formula, case, functional, remark, E_seg relative to the slab center (negative favors segregation) [eV per Gd]
a free-standing (110) film of 6 cation layers cut from rutile (P42/mnm) TiO2, "2×1 cell, bare, doped with 2 Gd for Ti and 1 O vacancy per 38 Å² cell, dopants in the outermost cation layer", LDA on r²SCAN+rVV10 geometries, the same calculation in r2SCAN+rVV10 missed its lab check; includes a lasting rearrangement of the host, -0.471